- IrH(PF3)4* ⟶ Ir(PF3)4* + H* at the Si-terminated (011) facet of IrSi (lattice constants b < a < c): harmonic transition-state theory on optB88-vdW//rev-vdW-DF2 (remark: the same calculation in rev-vdW-DF2 missed its lab check on barriers; the barrier may be too low, as DFT didn't follow the whole path) decadic logarithm of the forward rate coefficient in s⁻¹ at 200 °C 9.9, decadic logarithm of the forward rate coefficient in s⁻¹ at 300 °C 10.4, decadic logarithm of the forward rate coefficient in s⁻¹ at 400 °C 10.8, log10 k_b (s⁻¹ per site, unit coverages) at 300 °C 7.9, log10 of the reactive uptake coefficient per gas-surface collision at T = 300 °C 0.0